Crystal	Space group	Functional	Stiffness matrix element C13 [GPa]	Stiffness matrix element C33 [GPa]	Stiffness matrix element C44 [GPa]	Orientationally averaged unscreened plasma frequency [eV]	Basal-plane Drude plasma energy ħω_p [eV]	c-axis Drude plasma frequency [eV]
AgSiY	P-6m2, #187	GGA-PBEsol	69.84	87.43	62.95	4.686	3.934	5.909